Computed values

PBEsol on HSE06 geometries predicts that a defect pair of a Ca-on-Ga substitution and a F-on-O substitution in β-gallium oxide (C2/m, monoclinic) (charge +1, spin 1/2, on the O site with 3 Ga at a mean 1.91 Å and the Ga site with 6 O at a mean 2.00 Å, about C1 symmetry, nucleus: Ga with 4 O at 1.80 to 1.90 Å, 1.9 Å from the atom with the most spin) (remark: the isotropic part lacks core polarization) has a gallium-69 contact hyperfine constant of -55.5 MHz and an anisotropic part (A∥ − a_iso)/2 of the ⁶⁹Ga hyperfine interaction of 1.68 MHz.
r2SCAN molecular dynamics gives the recoil ejection of OSiF2(OH) from the surface of a-SiO2 with free OH (reconstructed) + 5.5 HF nm⁻² (COM kick to OSiF2(OH) along the outward normal, E_recoil = 14.4 eV, 1 O-Si bond to slab, group's O at depth 2.54 Å from topmost atom, A_cell = 1.45 nm², T = 0 K, one run) (remark: a learned potential made the glass) a largest slab-atom displacement at the moment the ejected OSiF2(OH) comes clear of 3.88 Å.
RPBE gives diffusion of interstitial S in nickel (Fm-3m, cubic) (ferromagnetic state, highest-energy saddle for three-dimensional migration, S–Ni coordination number 6) a ħω of S (softer of two modes perpendicular to the path, fixed host) of 32 meV and an energy ħω of the higher of the two S modes transverse to the diffusion path (frozen lattice) of 75 meV.
PBEsol on HSE06 geometries predicts that Zn on In's site next to interstitial F in bixbyite In2O3 (Ia-3) (charge -1, spin 1/2, on the In site with 6 O at a mean 2.18 Å, about C1 symmetry, nucleus: In with 6 O at 2.11 to 2.24 Å, 3.53 Å from the atom with the most spin) (remark: the isotropic part lacks core polarization) has an isotropic hyperfine coupling constant a_iso for ¹¹⁵In of -33.2 MHz and a ¹¹⁵In anisotropic HF coupling A_aniso (A∥ = A_iso + 2A_aniso) of 0.60 MHz.
HSE06 on r2SCAN geometries predicts that a Ga atom (bonded to 4 O; 2.38 Å from the defect) at an O vacancy holding two H (charge +2; as one H on metal and a hydroxyl; the missing O was bonded to 2 Ga and 1 Zn; nearest metals Ga at 1.7 Å, Zn at 2.1 Å, Ga at 2.9 Å, Ga at 3.1 Å and Zn at 3.3 Å) in amorphous phase of In-Ga-Zn-O with 1:2:1 cation stoichiometry (remark: such values missed their lab check; a learned potential made the glass; includes a lasting rearrangement of the glass) has a C_Q(⁷¹Ga) of -15.8 MHz.
HSE06 on r2SCAN+rVV10 geometries gives the nonpolar orthorhombic Pbcn polymorph of HfO2 at cation fractions of 3.12% Ca and 6.25% Ta (zero pressure, one Hf29Ta2CaO64 SQS) (remark: not checked against measurements) a highest occupied energy level vs. that of the polar Pca2_1 polymorph, aligned on the anions of -0.32 eV and a CBM relative to the polar Pca21 phase's CBM, anion-aligned of 0.21 eV.
DFT (r2SCAN) predicts that rock salt Al0.67Sc0.33N with Hf on 8.33% of the cation sites and C on 8.33% of the anion sites (stress-free, one quasi-random Al28Sc16Hf4C4N44 cell) (remark: the same calculation in r2SCAN+rVV10 missed its lab check) has a ΔE relative to wurtzite of 124.8 meV per formula unit.
PBEsol on HSE06 geometries gives a defect pair of a N-on-O substitution and a Sr-on-La substitution in hexagonal lanthanum oxide (charge +3, spin 1/2, on the O site with 4 La at a mean 2.39 Å, about C1 symmetry, nucleus: O with 6 La at 2.60 to 2.80 Å, 3.23 Å from the atom with the most spin) a ¹⁷O isotropic hyperfine coupling constant of -1.12 MHz, an anisotropic part b of the ¹⁷O hyperfine interaction (A∥ = a_iso + 2b) of -1.87 MHz and a site spin magnetisation (Voronoi-cell integration) of 0.013 electrons.
TASK on r2SCAN geometries predicts that 0.781 at.% Pb-substituted Ge (Fd-3m, impurity density 3.4×10²⁰ cm⁻³) (neutral dopants on a regular lattice, r2SCAN cell of the dopant-free crystal, SOC off, L valley used for the CBM) (remark: not checked against measurements) has a ratio of free-carrier concentration in the host bands to dopant concentration of 0.00.
PBEsol + Kubo-Greenwood predicts that randomly distributed I_Ta substitutional defects in tantalum (Im-3m, cubic) (concentration of 6.0 per 100 host sites, no thermal vibrations, isotropic average) has a residual electrical resistivity of 42.4 μΩ-cm and a residual resistivity per unit defect concentration of 7.1 μΩ cm per % of sites.
PBEsol ΔSCF on r2SCAN+rVV10 geometries gives an O atom (bonded to H and C; donating an H bond to O) of intact adsorbed hexafluoroacetylacetone (enol) on aminated (001) surface of monoclinic HfO2 with 3.8 bridging NH2 and 3.8 bridging OH groups per nm² (adsorbed at an areal density of 0.95/nm²) (remark: its lab check passed, but had no case like this; the surface is metastable, as it has a lower form; at best metastable, as a reacted form is lower; a bond of the surface opens) an O 1s BE (vs. E_vac of the adsorbate-free surface, one-point calibration to experiment) of 537.42 eV and an O 1s chemical shift referenced to the substrate's own O 1s line of 2.60 eV.
ωB97X-D3(BJ) predicts that the product adduct in the gas-phase ligand-exchange reaction of HfCl4 with Ga(CH3)3 to give Hf(CH3)Cl3 and Ga(CH3)2Cl (calculated as a singlet) has a separation of the gallium and chlorine atoms between which the reaction forms a bond of 2.37 Å and a Ga-Cl MBO (bond formed on reaction) of 0.50.
r2SCAN+rVV10 gives rock salt Al0.67Sc0.33N with Mg on 4.17% of the cation sites and Ti on 4.17% of the cation sites (stress-free, one quasi-random Al28Sc16Ti2Mg2N48 cell) (remark: not checked against measurements) an a-axis lattice constant of 4.231 Å.
harmonic transition-state theory on optB88-vdW//rev-vdW-DF2 gives the reaction Al(C2H5)3Br* + ZrBr3* → Al(C2H5)2Br* + Zr(C2H5)Br3* on Al-terminated D023-ZrAl3(110) (remark: the same calculation in rev-vdW-DF2 missed its lab check on barriers) a common logarithm of the rate constant of the forward reaction in s⁻¹ per site, at 200 °C and unit coverages of 8.7, a common logarithm of the rate constant of the forward reaction in s⁻¹ per site, at 300 °C and unit coverages of 9.3, a common logarithm of the rate constant of the forward reaction in s⁻¹ per site, at 400 °C and unit coverages of 9.7 and a log10(k_rev/s⁻¹) at 300 °C, per site at unit coverages of 2.6.
LDA on r2SCAN+rVV10 geometries predicts that a polar Pca2_1 Hf0.5Zr0.5O2(001) slab between the Ti faces of two TiN(111) electrodes shorted together (8 cation planes thick, ordered alloy, rock-salt TiN strained to fit the film, abrupt single-domain model, polarization counted from cubic fluorite, with Ta in place of all the outermost cations and 1/2 O added for each outermost cation at its top interface, polarized toward the top interface) (remark: not checked against measurements) has an internal electric field along the film normal (positive along the polarization) of 1.3 MV/cm.
PBE0-D3(BJ)/SMD//B3LYP-D4 gives the aqueous oxidation of the Si-H bond of Si(SiH3)F2-H (a cluster model of silicon) by H2SO5 (3 further explicit waters, etchant at 1 mol/L, its parts already together, multistep oxidation) (remark: this method missed its lab check; the change with temperature is unreliable) a decadic logarithm of the Eyring–Polanyi rate per bond in s⁻¹ at 80 °C with the pre-formed etchant complex at 1 mol dm⁻³ of -0.7 and a decadic logarithm of the Eyring–Polanyi rate per bond in s⁻¹ at 130 °C with the pre-formed etchant complex at 1 mol dm⁻³ of -0.2.